{"formula": "alpha-alumina", "sg": "R-3c, rhombohedral", "case": "carbon interstitial (C_i), defects of charge -2 at 1 × 10²⁰ cm⁻³, no scattering by free electrons or holes", "xc": "r²SCAN + T-matrix and Boltzmann transport", "remark": "this method missed its lab check on dopants that give free carriers; the defect's scattering is probably a little low", "mean phonon-defect scattering rate from the force-constant change alone (2 THz) [ns⁻¹]": 2.5, "mean phonon-defect scattering rate from the force-constant change alone (3 THz) [ns⁻¹]": 21, "mean phonon-defect scattering rate from the force-constant change alone (4 THz) [ns⁻¹]": 190, "mean phonon-defect scattering rate from the force-constant change alone (6 THz) [ns⁻¹]": 210, "mean phonon-defect scattering rate from the force-constant change alone (8 THz) [ns⁻¹]": 190, "mean phonon-defect scattering rate from the force-constant change alone (12 THz) [ns⁻¹]": 210}
{"formula": "gaseous CrCp(CO)2(NO)", "case": "name: dicarbonyl(cyclopentadienyl)(nitrosyl)chromium", "xc": "binary-encounter-Bethe (BEB) theory on Hartree-Fock orbitals with an ωB97M-V threshold", "remark": "not checked against measurements; its ionization threshold is unsure", "total electron-impact ionization cross section at 50 eV [Å²]": 19.0, "total electron-impact ionization cross section at 70 eV [Å²]": 21.0, "total electron-impact ionization cross section at 100 eV [Å²]": 21.2, "total electron-impact ionization cross section at 200 eV [Å²]": 17.9, "total electron-impact ionization cross section at 500 eV [Å²]": 11.1, "total electron-impact ionization cross section at 1000 eV [Å²]": 6.87}
{"formula": "F_N near the SiO2/GaN polar-face interfaces", "case": "Ga-face GaN(0001)/SiO2, interface no. 1, 3.2 Å on the GaN side", "xc": "r2SCAN", "remark": "one site in one model; shallow levels aren't counted", "stable charge with the Fermi level at the VBM of GaN [e]": 2, "stable charge with the Fermi level at the CBM of GaN [e]": 0.00}
{"formula": "Sc_Si defect at a site 4.2 Å beneath the Ru/Si-terminated (110) surface of CsCl-structured RuSi", "xc": "r²SCAN+rVV10 on rescaled rev-vdW-DF2 geometries", "remark": "the same calculation in rev-vdW-DF2 missed its lab check on pure metals", "substitution energy (Sc taken from solid Sc, Si returned to solid Si) [eV]": -0.79}
{"formula": "hydroxylated monoclinic ZrO2(-111), with 4.5 bridging OH per nm²", "case": "C atom (bonded to H, N and C, and to Zr of the surface) of intact adsorbed pyrrole, coverage 0.75 per nm²", "xc": "r²SCAN ΔSCF on r²SCAN+rVV10 geometries", "remark": "its lab check passed, but had no case like this", "core-level C 1s binding energy (from the vacuum level of the adsorbate-free surface, calibrated to one measured line) [eV]": 289.76}
{"formula": "α-cristobalite SiO2(101) with 4.9 single silanols per nm²", "case": "C atom (in C6H19HfInN3O2; bonded to 3 H and N; 4.9 Å above the adsorbate-free surface's top heavy atom; one of 5 alike) of the adsorbed product of the step In-O-H* + Hf(NMe2)4 → In-O-Hf(NMe2)3* + HNMe2 (earlier: InMe3 binds at O-H and loses Me as CH4, then H2O replaces the grafted group's Me with OH, releasing CH4 (twice)), coverage 0.61 per nm²", "xc": "HSE06 ΔSCF on r²SCAN+rVV10 geometries", "remark": "not checked against measurements; the product may have lower forms", "core-level C 1s binding-energy shift (relative to C bonded to 3 H and N in gaseous Hf(NMe2)4, a mean over 8 such atoms) [eV]": 0.92}
{"formula": "GeSe2 glass", "case": "reaction Ge-Se + H2O → Ge-OH + H-Se of one molecule with one Ge-Se bond, at the bond with the most stable TS found", "xc": "rev-vdW-DF2 on r²SCAN+rVV10 geometries", "remark": "barely checked against measurements; a learned potential made the glass; probably about 0.2 eV too low, to judge by coupled cluster on molecules", "activation barrier (from the molecule's lowest state beside the bond) [eV]": 0.56}
{"formula": "amorphous Ga-Zn oxide (Ga:Zn = 2:1)", "case": "Zn atom (bonded to 4 O; 3.82 Å from the defect) at an O vacancy holding one H (charge -1; as H on metal; the missing O was bonded to 2 Ga and 2 Zn; nearest metals Ga at 1.8 Å, Zn at 2.1 Å, Zn at 2.1 Å, Ga at 2.4 Å and Ga at 3.3 Å)", "xc": "HSE06 on r²SCAN geometries", "remark": "such values missed their lab check; a learned potential made the glass; metals trap two of the electrons; includes a lasting rearrangement of the glass", "quadrupole coupling C_Q of ⁶⁷Zn [MHz]": 9.3}
{"formula": "bare (110) facet of InP", "case": "etch step CH2F2(g) → CH2F (on 1 P) + F (on 1 In) (CH2F2 breaking its C-F bond), 1.47 nm² slab cell", "xc": "transition-state theory on HSE06-D3(BJ)//r²SCAN+rVV10", "remark": "not checked against measurements", "log10 of the rate of crossing the barrier in s⁻¹ (from the gas at 1 Torr, per free site, 25 °C)": -10.7, "log10 of the rate of crossing the barrier in s⁻¹ (from the gas at 1 Torr, per free site, 250 °C)": -5.4, "log10 of the rate of crossing the barrier in s⁻¹ (from the gas at 1 Torr, per free site, 600 °C)": -2.3, "log10 of the rate constant of crossing the barrier in s⁻¹ (from the adsorbed state, 25 °C)": -5.8, "log10 of the rate constant of crossing the barrier in s⁻¹ (from the adsorbed state, 250 °C)": 1.7, "log10 of the rate constant of crossing the barrier in s⁻¹ (from the adsorbed state, 600 °C)": 5.8}
{"formula": "iridium oxide", "sg": "P42/mnm, tetragonal", "case": "I bound to the O vacancy, I neighbouring 4 Ir and 6 O, vacancy creation included, I from HI precursor giving off H2, O removed to its elemental phase", "xc": "r2SCAN", "remark": "not checked against measurements", "solution energy (without zero-point energy) [eV]": 7.55, "solution energy (with zero-point energy) [eV]": 7.59}
{"formula": "zircon-type hafnium silicate", "case": "phosphorus-titanium pair (PSi–TiHf), charge 0, spin 1/2, about C2v symmetry, nucleus: O with 1 Si at 1.62 Å, 1 Hf at 2.10 Å and 1 Ti at 2.14 Å, 2.14 Å from the atom with the most spin, mean of 2 alike", "xc": "HSE06", "remark": "the sign means little, as η is near 1", "quadrupole coupling eQVzz/h of ¹⁷O [MHz]": -2.83, "field-gradient asymmetry η": 0.92}
{"formula": "monoclinic hafnium oxide", "sg": "P21/c, monoclinic", "case": "hafnium–oxygen divacancy (VHf–VO), O sublattice position coordinated by 3 Hf atoms, mean separation 2.08 Å, total spin magnetization 0 μB (charge state -2), 1 μB (charge state -3), metastable state of the -2 defect", "xc": "DD-r²SCAN", "remark": "such barriers missed their lab check, and real ones can be far lower", "classical capture barrier from the configuration-coordinate curves (electron capture at charge -2) [eV]": 0.00, "Marcus capture barrier (electron capture at charge -2) [eV]": 0.00}
{"formula": "amorphous In-Ga oxide (In:Ga = 2:1)", "case": "In atom (bonded to 5 O; to 6 O without the defect; 2.87 Å from the defect) at an O vacancy with one H 4.1 Å away (charge -1; as H on metal; the missing O was bonded to 1 In and 2 Ga; the metals nearest to the vacant site are In at 1.6 Å, In at 1.6 Å, In at 2.9 Å, In at 3.2 Å and Ga at 3.5 Å)", "xc": "HSE06 on r²SCAN geometries", "remark": "such values missed their lab check, which had only other elements; a learned potential made the glass; metals trap two of the electrons, and in HSE06 such forms are almost never as stable as charge +1", "quadrupole coupling C_Q of ¹¹⁵In [MHz]": 309}
{"formula": "F_O defect in a-In-Ga-Zn-O with a cation ratio of In:Ga:Zn = 2:1:2", "case": "average over sites", "xc": "DD-PBE0", "remark": "a learned potential made the glass; not checked against measurements; a lower hop is often missed; one hop doesn't show how mobile it is", "lowest single-hop barrier (charge +1, F moves to another place) [eV]": 1.48}
{"formula": "a 5-atom Mn cluster on bare CoSi2(111), ending in a Si-Co-Si trilayer", "case": "unreacted with the surface", "xc": "RPBE", "remark": "the same calculation in r2SCAN+rVV10 missed its lab check; the heaped form may be barely stable, or a saddle; the flat form isn't level", "energy of the heaped or upright form less the flat-lying form [eV]": 2.16}
{"formula": "cubic gallium arsenide", "case": "carbon-vacancy pair (CAs–VAs), charge +1, spin 1/2, about Cs symmetry, nucleus: C with 4 Ga at 1.98 to 2.08 Å, part of the defect, 6.28 Å from the atom with the most spin", "xc": "HSE06", "remark": "this charge is never the stable one", "principal ¹³C hyperfine value (smallest in size) [MHz]": 0.84, "principal ¹³C hyperfine value (middle in size) [MHz]": 0.99, "principal ¹³C hyperfine value (largest in size) [MHz]": 1.78, "core-polarization part of the isotropic ¹³C hyperfine coupling [MHz]": -0.04}
{"formula": "Ru(dmbd)(CO)3(ads) → Ru(CH3C(CH)C(CH2)CH3)(CO)3(ads) + H(ads) on Ru(0001) bearing 3.8 NH per square nanometre", "case": "1.59 nm² cell, dmbd: 2,3-dimethylbutadiene", "xc": "harmonic transition-state theory on rev-vdW-DF2", "remark": "this method missed its lab check on clean surfaces' barriers; a ligand is bound by another atom than usual; DFT didn't follow the whole path; may be too fast, as any rise to the separated fragments isn't counted", "log10 of the forward rate constant in s⁻¹ (200 °C)": 9.6, "log10 of the forward rate constant in s⁻¹ (300 °C)": 10.3, "log10 of the forward rate constant in s⁻¹ (400 °C)": 10.9}
{"formula": "interstitial Na in amorphous Sc2O3", "case": "EF = Eg/2 above the VBM", "xc": "HSE06 on r²SCAN geometries", "remark": "not checked against measurements; a learned potential made the glass", "most stable charge state [e]": 1}
{"formula": "3C-gallium phosphide", "case": "chlorine on the phosphorus site (ClP), charge 0, atom: P with 4 Ga at 2.37 to 2.66 Å, 3.7 Å from the defect", "xc": "PBEsol ΔSCF on r²SCAN geometries", "remark": "such values missed their lab check, which had only other elements; one k-point can split like atoms by about 0.3 eV", "core-level P 2p binding-energy shift (relative to the perfect crystal) [eV]": -0.11}
{"formula": "TaB2", "sg": "P6/mmm", "case": "Sn migration by the vacancy mechanism, on Ta's site, paired with a vacancy of Ta", "xc": "PBEsol on r²SCAN geometries", "remark": "not checked against measurements", "solute-vacancy binding energy (positive if they attract) [eV]": 0.32}
{"formula": "bilayer of MoSiGeN4 (N-Si-N-Mo-N-Ge-N from the bottom) on MoSi2N4 midway between AbBcBbA BcCaCcB and AbBcBbA CaAbAaC stacking", "case": "stacking notation starts at the bottom, capitals mark anions, common in-plane lattice imposed on the layers", "xc": "r²SCAN+rVV10", "remark": "not checked against measurements", "energy relative to AbBcBbA BcCaCcB stacking [meV per unit cell]": 13.33, "interlayer spacing between the facing atomic planes [Å]": 3.074, "electrostatic potential step (vacuum above minus below) [mV]": -581.5}
{"formula": "zinc-blende SiGe", "sg": "F-43m, cubic", "case": "hydrogen-oxygen pair (H_i–O_i), ordered-alloy cell, spin magnetization 0 μB with defect charge +1 and 1 μB with defect charge 0, defect charge +1 taken in a metastable atomic arrangement", "xc": "DD-r²SCAN", "remark": "one charge is never the lowest (negative U); such values missed their lab check", "vertical emission energy if radiative (electron capture at charge +1) [eV]": 0.21, "vertical photoionization energy (hole release from charge +1) [eV]": 0.89}
{"formula": "ScAl2", "sg": "Fd-3m, cubic", "case": "freestanding NW (wire axis ∥ [110], D = 0.95 nm), modeled as a periodic Al14Sc7 cell of 21 atoms", "xc": "PBEsol on rescaled r²SCAN geometries", "remark": "not checked against measurements; the density wasn't fully converged", "excess energy over the bulk crystal (0 K) [eV/atom]": 0.751, "excess energy per nominal surface area (0 K) [J/m²]": 1.60}
{"formula": "unmodified RuO2 (110) surface", "case": "ordered monolayer of C6H6O (R-OH → RO* + H*, R = phenyl, H* on a surface anion)", "xc": "optB88-vdW on rev-vdW-DF2 geometries", "remark": "this kind of calculation missed its lab check; r2SCAN+rVV10's magnetism here may be an artefact; at one density or more, without spin, though the layer may be magnetic", "packing density with the lowest energy per molecule (out of 2.55, 3.4 and 5.1) [molecules/nm²]": 2.55}